Simulation summary

## Ag₂GaS₃ (silver gallium sulfide) (space group Cc, No. 9), (010) slab, 6.0 Å slab
r2SCAN+D4 results
calculated VBM–CBM gap: 0.0 eV

## MgMo₄Ir₅ intermetallic (space group P4/mmm, No. 123)
r2SCAN+SOC results
calculated VBM–CBM gap: 0.0 eV

## Hf₂MoPd intermetallic (space group P4/mmm, No. 123), (110) slab, 4.7 Å slab
HISS results
calculated VBM–CBM gap: 0.0 eV

## K₂UO₄ (potassium uranate) (space group I4/mmm, No. 139), (001) slab, 6.6 Å slab
HSEsol results
calculated VBM–CBM gap: 4.0 eV

## Ag2Al2TeSe3 (space group Fmm2)
DFT (r2SCAN) results
calculated VBM–CBM gap: 1.0 eV

## LaSc₂Al₂ intermetallic (space group P4/mbm, No. 127), (100) slab, 4.3 Å slab
hybrid DFT (HSE06) results
calculated VBM–CBM gap: 0.0 eV

## Ti₂Sn intermetallic (space group I4/mmm, No. 139), (001) slab, 18.0 Å slab
vdW-DF2 results
calculated VBM–CBM gap: 0.0 eV

## Cs₂PuO₂Cl₄ (cesium plutonyl chloride) (space group C2/m, No. 12), (001) slab, 11.8 Å slab
HSEsol results
calculated VBM–CBM gap: 2.9 eV

## Ir₂ZnAl intermetallic (space group Fm-3m, No. 225), (110) slab, 6.3 Å slab
DFT (r2SCAN) results
calculated VBM–CBM gap: 0.0 eV

## BaCaCdSb₂ (barium calcium cadmium antimonide) (space group Cmc2₁, No. 36), (100) slab, 9.4 Å slab
HSE12s results
calculated VBM–CBM gap: 1.1 eV

## ScHfN₂ (scandium hafnium nitride) (space group R-3m, No. 166), (11-20) slab, 9.5 Å slab
hybrid DFT (HSE06) results
calculated VBM–CBM gap: 0.0 eV

## FrTl2Cl3 (space group I4/mmm), (100) surface, 4.7 Å film
r2SCAN+SOC results
calculated VBM–CBM gap: 3.9 eV